| Crystal | Space group | Case | Functional | Remark | Result |
|---|---|---|---|---|---|
| amorphous 2:1:3 indium-gallium-zinc oxide | - | 90 O atoms, quenched structure 6, no defects | r2SCAN | not checked against measurements; a learned potential made the glass | initial-state O 1s XPS shift (std. dev. over atoms) 0.38 eV; lowest initial-state O 1s BE shift relative to the site average -0.75 eV; ΔBE_max(O 1s) (initial-state approximation, referenced to the site average) 0.96 eV |
| bare (111)-oriented aluminum surface | - | ordered monolayer of the amine C18H39N (R-NH2 → RNH2*, R = octadecyl), molecules packed at 4.84 per nm², 1 to a cell | optB88-vdW on rev-vdW-DF2 geometries | not checked against measurements; a thicker slab binds a little more weakly | grafting energy per molecule from the vapour onto the ungrafted surface (favourable when negative) -2.65 eV |
| the reaction (CH3)3CNH2* → (CH3)3CNH* + H* on Mo(110) precovered with 3.6 PF3 per nm² | - | 1.12 nm² cell | rev-vdW-DF2 | this method missed its lab check on clean surfaces' barriers | E_a from the adsorbed reactant 0.86 eV; change in transition-state energy from the clean surface, with both energies relative to the gas -0.19 eV |
| amorphous 1:3:6 indium-gallium-zinc oxide | - | O atom (bonded to 1 In, 1 Ga and 1 Zn; 2.90 Å from the defect) at an O vacancy (charge 0; the missing O was bonded to 1 In, 1 Ga and 2 Zn; nearest metals Zn at 1.6 Å, Zn at 1.7 Å, In at 2.2 Å, Ga at 2.4 Å and Zn at 2.8 Å) | r2SCAN | not checked against measurements; a learned potential made the glass; with the core hole its sign may differ | initial-state O 1s binding energy relative to the average for oxygen in the defect-free film -0.19 eV; ΔE_B(O 1s, initial state) with respect to the same site in the defect-free cell 0.14 eV |
| amorphous Ga2O3 | - | Ga atom (bonded to 5 O; to 4 O without the defect; 3.66 Å from the defect) at an O vacancy holding two H (charge +2; as one H on metal and a hydroxyl; the missing O was bonded to 3 Ga; nearest metals Ga at 1.7 Å, Ga at 2.1 Å, Ga at 2.9 Å, Ga at 3.3 Å and Ga at 3.4 Å) | r2SCAN | not checked against measurements; a learned potential made the glass; without the cell's charged background, about 0.2 eV higher per unit of positive charge; with the core hole its sign may differ | initial-state Ga 1s binding energy relative to the average for gallium in the defect-free film 0.26 eV; ΔE_B(Ga 1s, initial state) with respect to the same site in the defect-free cell 0.12 eV |
| gaseous LiF | - | name: lithium fluoride | G0W0@ωB97X-D3(BJ)//ωB97X-D3(BJ) | not checked against measurements | ionisation energy of occupied level 2, counted from the highest, degenerate levels grouped 11.9 eV; ionisation energy of occupied level 3, counted from the highest, degenerate levels grouped 32.2 eV |
| gas-phase dissociation Ir(CO)(PMe3) → Ir(PMe3) + CO | - | - | CCSD(T)//ωB97X-D3(BJ) | not checked against measurements | bond cleavage energy at 0 K 2.21 eV |
| α-cristobalite SiO2(101) surface with 4.9 single silanol groups/nm² | - | reaction O-Zr(MeCp)2(OMe)* + NH3 → O-Zr(MeCp)2(NH2)* + MeOH (co-reactant's ligand exchange; following O-H* + Zr(MeCp)2Me(OMe) → O-Zr(MeCp)2(OMe)* + CH4; the grafted Zr is bonded to one O of the surface), periodic cell with a 1.63 nm² cross section | transition-state theory on HSE06-D3(BJ)//r2SCAN+rVV10 | r2SCAN+rVV10 missed its lab check on barriers; the products lie above the transition state | base-10 logarithm of the forward reaction rate constant (s⁻¹) from the adsorbed complex at 300 °C 6.2; base-10 logarithm of the forward reaction rate constant (s⁻¹) from the adsorbed complex at 400 °C 7.1 |
| reaction Si2H6* → 2 SiH3* on Si-terminated IrSi(011) (axes b < a < c) precovered with 2.5 CH2CHCH2 per nm² | - | simulation cell of 1.57 nm² in the surface plane | harmonic transition-state theory on optB88-vdW//rev-vdW-DF2 | the same calculation in rev-vdW-DF2 missed its lab check on clean surfaces' barriers; it may split as it lands; the path may rise further; only an estimate, as no saddle converged | log10(k_f/s⁻¹) at 200 °C 7.1; log10(k_f/s⁻¹) at 300 °C 7.7; log10(k_f/s⁻¹) at 400 °C 8.2 |
| Pt | Fm-3m | A step (close-packed, with a square microfacet) on the (111) surface, no reconstruction, monolayer-high, from the (223) vicinal surface with 11.2 Å wide terraces | RPBE on rescaled PBEsol geometries | the same calculation in r2SCAN+rVV10 missed its lab check | step energy per repeat unit along the edge 262 meV; ledge energy per unit length 92.7 meV/Å |
| HfSiO4 | I41/amd | Mn on Hf's site, charge -1, spin 2, about C2v symmetry, nucleus: O with 1 Si at 1.60 Å and 1 Hf at 2.01 Å, 2.58 Å from the atom with the most spin, mean of 2 alike | HSE06 | - | isotropic part of the ¹⁷O hyperfine tensor -3.42 MHz; axial component of the ¹⁷O hyperfine tensor, (A∥ − A_iso)/2 -1.36 MHz; quadrupolar coupling constant χ of oxygen-17 -3.42 MHz; η_EFG 0.00; spin density integrated over the atom's Voronoi cell 0.022 electrons; PAW-sphere s spin population of the atom 0.002 electrons |
| gaseous SnH(SiH3) | - | name: hydrido(silyl)tin | binary-encounter-Bethe (BEB) theory on Hartree-Fock orbitals with an ωB97M-V threshold | this method missed its lab check | maximum total electron-impact ionization cross section 9.97 Å² |
| the reaction Ir(hfac)* → Ir* + hfac* on Ir(100) | - | hfac: hexafluoroacetylacetonate | RPBE//rev-vdW-DF2 | this method puts whole depositions too far uphill | reaction energy with each species adsorbed separately -0.31 eV |
| Si | - | gold–indium complex (Au_Si–In_Si), charge -1, spin 1/2, about Cs symmetry, nucleus: Si with 4 Si at 2.35 to 2.37 Å, 2.36 Å from the atom with the most spin, mean of 2 alike | DD-PBE0 on HSE06 geometries | the isotropic part lacks core polarization | A_iso(²⁹Si) -12.3 MHz; ²⁹Si anisotropic hyperfine parameter b (with A∥ = a + 2b) -3.50 MHz |
| [Ta(C6H10NO4)(OH)2(H2O)]⁰(aq) | - | distorted pentagonal bipyramidal, singlet, ligand bound by 2 alcohol O, 1 amine N and 1 carboxyl O; ligand, in any protonation state: bicinate | B3LYP-D4/C-PCM with no outer waters | - | bond length from Ta to the ligand's alcohol O 1.961 Å; r(Ta–O_carboxyl) 2.172 Å; length of the bond between Ta and the amine N of the ligand 2.414 Å; smallest Ta–O bond length to a hydroxido ligand 1.965 Å; length of the longest tantalum–hydroxide bond 1.982 Å; d(Ta–OH2) 2.290 Å |
| amorphous In2O3 | - | one H2 molecule, at one cell's bottleneck, in a ring of 4 In and 4 O atoms, centred 1.74 Å from the nearest atom of the undisturbed glass, closest contact H to O 1.67 Å | r2SCAN+rVV10 | a learned potential made the glass; bonds of the glass change; for the intact gas, which may also react with the glass | diffusion jump length λ 3.1 Å; greatest start-to-end displacement of an atom of the glass matrix in the activated hop 0.6 Å; activation energy for that single hop out of the shallower well (coarser computational settings) 0.77 eV; barrier height of that single hop above the lower of its two minima, at coarser numerical settings 0.92 eV |
| Si–O bond-breaking reaction of the HF2⁻ anion with the gallium silicate cluster SiF3-OGa(OH)2(H2O) in water | - | 3 extra explicit H2O, [etchant] = 1 M, associative pathway | ωB97M-V/C-PCM//B3LYP-D4 | this method missed its lab check; the change with temperature is unreliable; the metal has fewer neighbors than in many solids, so may react far more easily than its film; the metal may hold too few waters; forms with a further bridge, which can be much lower, were left out | log10 of the per-bond transition state theory rate in s⁻¹ at 80 °C in 1 M etchant 5.7 |
| monoclinic ZrO2 | - | lanthanum–hydrogen complex (La_Zr–H_i), charge state -2 | r2SCAN | - | Bader atomic charge at a single O site (distance to defect centre: 1.9 Å) -1.28 e; Bader atomic charge at a single O site (distance to defect centre: 2.1 Å) -1.29 e; Bader atomic charge at a single Zr site (distance to defect centre: 2.7 Å) 2.59 e; Bader atomic charge at a single O site (distance to defect centre: 2.7 Å) -1.36 e; mean Bader charge on 2 O atoms at 2.8 Å from the defect centre -1.29 e; Bader atomic charge at a single O site (distance to defect centre: 2.9 Å) -1.31 e |
| zinc on the silicon site near the interface of a-SiO2 on a-InGaZnO4 | - | interface 1, depth 1.0 Å into a-SiO2, 4 oxygen neighbors | TASK | one site in one model; one charge is only metastable; not converged with the cell's size; the same calculation in HSE06 missed its lab check | 0/-1 CTL referenced to the VBM of amorphous InGaZnO4 -0.23 eV |
| SiCl3I* → SiCl3* + I* on the Si-terminated Mo5Si3(110) surface | - | - | harmonic transition-state theory on RPBE//rev-vdW-DF2 | the reactant is unbound in this method, so this means little | log10(k_f/s⁻¹) at 200 °C 11.3; log10(k_f/s⁻¹) at 300 °C 11.5; log10(k_f/s⁻¹) at 400 °C 11.7 |
| freestanding (001)-oriented antipolar Pbca Hf0.5Zr0.5O2 thin film with a thickness of 6 cation layers | - | indexed on a 10.0 × 5.2 × 5.1 Å cell, Hf and Zr in alternate planes, bare, doped with 1 Ti for Hf per 53 Å² cell, dopants in the outermost cation layer | r2SCAN on r2SCAN+rVV10 geometries | the same calculation in r2SCAN+rVV10 missed its lab check | Ti segregation energy relative to the film centre (negative if favourable) -1.082 eV per Ti |
| solid Ga2(C8H5F3NO)2(OtBu)4 (C8H5F3NO has SMILES [O-]C(=Cc1ccccn1)C(F)(F)F) | - | molecular crystal, space group P21/c, 4 formula units per primitive cell, hypothetical packing copied from the Al analogue | rev-vdW-DF2 | this method missed its lab check on differences between like compounds; this functional's sublimation energies depend on the pseudopotentials | ΔE_sub (static, no vibrations) 166.6 kJ mol⁻¹; ΔH_sub(298 K) estimated as ΔE_static − 2RT 161.6 kJ mol⁻¹; negative of the intermolecular contribution to the lattice energy (−U_inter) 174.9 kJ mol⁻¹; ΔE_intra (crystal conformation → relaxed gas-phase conformation) -8.3 kJ mol⁻¹ |
| Si on Mo's site in a stack of monoclinic HfO2(010) between Mo(110) electrodes | - | at interface 1, in the electrode monolayer next to the oxide, with 10 Mo–defect and 1 O–defect bonds, 9.4×10¹³ cm⁻² | LAK | one site in one model; only its sign was checked against measurements | shift of the metal/oxide barrier for electrons (positive toward higher effective work function) 0.02 eV |
| polar orthorhombic HfO2 | Pca21 | fluorine–yttrium complex (F_O–Y_Hf), charge +1, spin 1/2, on the O site with 3 Hf at a mean 2.10 Å, about C1 symmetry, nucleus: Hf with 7 O at 2.04 to 2.22 Å, 2.17 Å from the atom with the most spin | PBEsol on HSE06 geometries | the electron may be partly the host's own | spin density integrated over the atom's Voronoi cell -0.011 electrons |